Calculated properties

RPBE//rev-vdW-DF2 gives CNH₂ adsorbed on the Ru (0001) facet (remark: the same calculation in rev-vdW-DF2 missed its lab check) a formation energy (against CH4(g), NH3(g) and H2(g)) of 1.31 eV.
HSE06 on r2SCAN geometries predicts that an O atom (bonded to 2 In and 1 Zn; 3.09 Å from the defect) at interstitial H (charge -1; as H on metal; nearest metals Ga at 1.6 Å, Zn at 2.4 Å, In at 2.7 Å, In at 3.3 Å and In at 3.3 Å) in amorphous mixed oxide of indium, gallium and zinc in the atomic proportions 2:1:1 (remark: such values missed their lab check; a learned potential made the glass; usually not the lowest form at this charge) has a quadrupole coupling C_Q of ¹⁷O of 5.56 MHz.
HSE06 hybrid DFT predicts that polar orthorhombic (Pca21) ZrO2 with Ba on 3.12% of the cation sites and Nb on 6.25% of the cation sites (stress-free, one quasi-random Zr29Nb2BaO64 cell, single domain, axis 1 the long one and 3 along the polarization as counted from fluorite) (remark: not checked against measurements) has an elastic constant C44 of 82 GPa, an elastic constant C55 of 72 GPa and an elastic constant C66 of 110 GPa.
rev-vdW-DF2 predicts that MoF₅* + Si* -> MoF₄* + SiF* on Mo (110) (remark: this method missed its lab check) has an activation barrier from the separately adsorbed reactants of 0.74 eV.
r2SCAN+rVV10 gives the reaction Si-C + NH3 → Si-NH2 + H-C of one molecule with one Si-C bond in hydrogenated amorphous silicon carbonitride (SiCN:H) with 39% H (modelled as Si36N22C28H54) (at one 1.9 Å bond picked as typical, with the attacked Si bonded to 1 N and 3 C, and the leaving C to 1 H and 3 Si at angles of 104°, 110° and 121° to the bond, with the molecule beside it, before it reacts) (remark: the glass is a bond-switching model) a Bader charge of the attacked Si of 2.83 e, a Bader charge of the leaving C of -2.04 e, a Bader charge of the molecule's N of -1.33 e and a Bader charge of the transferred H of 0.42 e.
CCSD(T)//ωB97X-D3(BJ) gives the gas-phase dissociative electron attachment e⁻ + GaMe2(SMe) → GaMe2 + SMe⁻ (remark: not checked against measurements) a thermochemical threshold energy at 0 K of 1.85 eV.
r2SCAN meta-GGA gives migration of the Ag interstitial in Mo1 Si2 (space group I4/mmm, no. 139) a Bader charge of Ag (in the lowest state) of -1.86 e, a magnetic moment of Ag (in the lowest state) of 0.0 μB, a relaxation volume (in the lowest state) of 26.8 Å³, a shortest Ag-Si distance (in the lowest state) of 2.21 Å and a shortest Ag-Mo distance (in the lowest state) of 2.65 Å.
HSE06 hybrid DFT gives O interstitial defect in amorphous InGaZnO₄, cooling rate = 3 K/ps (at a site where it rests at charge 0 as a peroxide ion, with O bonded to In at 2.19 Å, In at 2.22 Å, Zn at 2.26 Å, and O bonded to Ga at 2.10 Å, Zn at 2.11 Å) (remark: a learned potential made the glass; not checked against measurements, and a related check on crystals missed; a single hole may be bound too weakly; one site in one model) a transition level below conduction band (0/-1) of 0.77 eV, a transition level below conduction band (-1/-2) of 1.35 eV, a transition level above valence band (0/-1) of 1.96 eV and a transition level above valence band (-1/-2) of 1.37 eV.
r2SCAN+rVV10 predicts that the reaction OMe* + H* → MeOH (ligand's removal by adsorbed hydrogen; following MeOH → OMe* + H*) on clean tungsten (110) surface (1.13 nm² cell) has a zero-point correction to the activation barrier of -0.06 eV and a zero-point correction to the reaction energy (to the separated products) of 0.07 eV.
ωB97M-V without VV10//ωB97X-D3(BJ) predicts that gaseous AlH2Me (name: dihydrido(methyl)aluminium) (remark: not checked against measurements) has a mean static electronic polarizability of 6.48 Å³.
r2SCAN meta-GGA gives a complex of a substitutional B dopant and a substitutional In dopant (BSi–InSi) in diamond cubic Si (net spin 1 μB at charge -1 and 0 μB at charge -2) (remark: the pair isn't bound at some charges; such values missed their lab check) a relaxation energy (charge -1, from the geometry of charge -2) of 0.07 eV, a Huang Rhys factor (charge -1, from the geometry of charge -2) of 3.1, an effective phonon energy (charge -1, along the -1/-2 configuration coordinate) of 24 meV, a relaxation energy (charge -2, from the geometry of charge -1) of 0.13 eV, a Huang Rhys factor (charge -2, from the geometry of charge -1) of 4.5 and an effective phonon energy (charge -2, along the -1/-2 configuration coordinate) of 29 meV.
r2SCAN on HSE06 geometries predicts that a complex of a vacancy on the O sublattice and a vacancy on the O sublattice (VO–VO) in hexagonal La₂O₃ (space group P3̄m1, no. 164) (charge -2, spin 1, on the O site with 6 La at a mean 2.73 Å and the O site with 4 La at a mean 2.39 Å, about Cs symmetry, nucleus: La with 6 O at 2.34 to 2.73 Å, 6.73 Å from the atom with the most spin, mean of 2 alike) has a net spin on the atom (in its Voronoi cell) of 0.007 electrons.
r2SCAN on HSE06 geometries predicts that a Ga interstitial (Gaᵢ) in 3C-GaP (charge 0, spin 1/2, about Cs symmetry, nucleus: Ga with 3 P at 2.30 to 2.43 Å and 1 Ga at 2.67 Å, part of the defect and with the most spin) (remark: this charge is never the stable one; the state is in doubt; the isotropic part lacks core polarization; in a test radical the isotropic part was over 25% off the all-electron value) has an isotropic ⁶⁹Ga hyperfine coupling a of 1667 MHz and an axial ⁶⁹Ga hyperfine coupling b (A∥ = a + 2b) of 80.9 MHz.
LAK predicts that B12 Y1 (space group Fm3̄m, no. 225) (r2SCAN structure) has a ballistic conductance per area (across the (001) plane) of 0.359 ×10¹⁵ S/m², a ballistic conductance per area (across the (110) plane) of 0.408 ×10¹⁵ S/m² and a ballistic conductance per area (across the (111) plane) of 0.416 ×10¹⁵ S/m².
DD-r2SCAN gives a Mo substitutional on Ga (MoGa) in wurtzite GaN (space group P6₃mc, no. 186) (net spin 0 μB at charge +3 and 1 μB at charge +2) (remark: from an extrapolated curve; such barriers missed their lab check, and real ones can be far lower) a classical capture barrier from the configuration-coordinate curves (electron capture at charge +3) of 1.67 eV.
harmonic transition-state theory on rev-vdW-DF2 gives the reaction Ru(EtCp)* → Ru* + (EtCp)* on Ru/Si-terminated CsCl-type RuSi(110) (remark: this method missed its lab check on barriers) a log10 of the forward rate constant in s⁻¹ (200 °C) of -11.4, a log10 of the forward rate constant in s⁻¹ (300 °C) of -7.2, a log10 of the forward rate constant in s⁻¹ (400 °C) of -4.2 and a log10 of the backward rate constant in s⁻¹ (300 °C, per site at unit coverages) of 7.8.